Computed values

With derived from HSE06, and from a hydrogen-like model (on r²SCAN's band mass), and from the study of a defect (r²SCAN, against HSE06's band edges), we obtain for a Br substitutional on Se (BrSe) in Cd4Se3S in P-43m, #215 a formation energy of the ionized donor at the CBM of 0.42 eV.